Computed values

CuHg12Cd11O24 [C2/m] by r2SCANh -> crystallographic density D$_x$ 9.21 g cm⁻³, energy relative to competing phases 11 meV per atom
CePt$_4$B (cerium platinum boride) [No. 191] by r2SCAN meta-GGA -> crystallographic density D$_x$ 15.62 g cm⁻³, energy relative to competing phases 22 meV per atom, E$_{coh}$ per atom 6.33 eV per atom, DOS at the Fermi level 0.75 per eV per atom
Bi2In3S7 [Cmc21] by r2SCAN+rVV10 -> crystallographic density D$_x$ 5.57 g cm⁻³, energy relative to competing phases 124 meV per atom, E$_{coh}$ per atom 3.40 eV per atom, DOS at the Fermi level 0.29 per eV per atom
Ti$_3$AlB$_4$ (titanium aluminum boride) [No. 187] by GGA-PBEsol -> crystallographic density D$_x$ 4.21 g cm⁻³, energy relative to competing phases 10 meV per atom, DOS at the Fermi level 0.30 per eV per atom
Sr$_5$Bi$_3$O (strontium bismuth oxide) [No. 62] by r2SCAN meta-GGA -> crystallographic density D$_x$ 5.73 g cm⁻³, energy relative to competing phases 49 meV per atom, E$_{coh}$ per atom 3.58 eV per atom, DOS at the Fermi level 0.70 per eV per atom
Cu$_2$MgSnTe$_4$ (copper magnesium tin telluride) [No. 121] by r2SCAN+rVV10 -> crystallographic density D$_x$ 5.48 g cm⁻³, energy relative to competing phases 28 meV per atom, E$_{coh}$ per atom 3.28 eV per atom
intermetallic Ir$_7$In [No. 225] by r2SCAN meta-GGA -> crystallographic density D$_x$ 20.56 g cm⁻³, energy relative to competing phases 62 meV per atom, E$_{coh}$ per atom 6.52 eV per atom, DOS at the Fermi level 0.65 per eV per atom
RbDySe4 [P4/nbm] by r2SCAN+rVV10 -> crystallographic density D$_x$ 5.66 g cm⁻³, energy relative to competing phases -12 meV per atom
Na$_2$Sc$_3$Te$_6$ (sodium scandium telluride) [No. 12] by r2SCAN meta-GGA -> crystallographic density D$_x$ 4.63 g cm⁻³, E$_{coh}$ per atom 3.86 eV per atom, DOS at the Fermi level 0.206 per eV per atom
Sc6Se2S3 [C2/m] by r2SCAN meta-GGA -> crystallographic density D$_x$ 3.99 g cm⁻³, energy relative to competing phases 53 meV per atom, E$_{coh}$ per atom 5.26 eV per atom, DOS at the Fermi level 0.47 per eV per atom
intermetallic Mn$_2$Pd$_4$AlSn [No. 123] by r2SCAN meta-GGA -> crystallographic density D$_x$ 9.15 g cm⁻³, energy relative to competing phases 13 meV per atom, E$_{coh}$ per atom 4.33 eV per atom, DOS at the Fermi level 0.30 per eV per atom
Nb$_2$OF$_5$ [No. 139] by r2SCAN meta-GGA -> crystallographic density D$_x$ 3.64 g cm⁻³, energy relative to competing phases 90 meV per atom, E$_{coh}$ per atom 5.55 eV per atom, DOS at the Fermi level 0.39 per eV per atom